Calculated properties

## orthorhombic YAl2InN4 (Cmmm)
DFT (LDA) results
remark: doubtful: it includes the strain energy of another functional's geometry
energy of mixing ΔE_mix (reference states: YAl3N4 and YIn3N4, both in space group Cmmm): 202.3 meV/atom